Simulation summary

NaLa(O₂)₂ (space group No. 88); r2SCAN; formation energy: -1.91 eV per atom
ordered EuI₁.₂₅Br₀.₇₅ (space group No. 6); r²SCAN+rVV10; formation energy: -2.04 eV per atom
CaEu₄N₃ (space group No. 160); r2SCAN; formation energy: -1.00 eV per atom
Ba₂(SeO₃)(SeO₄) (space group No. 2); r2SCAN; formation energy: -1.94 eV per atom
BaPb₂(PF₆)F₅ (space group No. 65); r²SCAN+rVV10; formation energy: -3.08 eV per atom
Cs2AgI7 (space group I4/mmm); PBEsol; formation energy: -0.66 eV per atom
LaNiSn (space group Pnma); PBEsol; formation energy: -0.65 eV per atom
Lu₂NbO₅F (space group No. 13); HSE06; formation energy: -3.47 eV per atom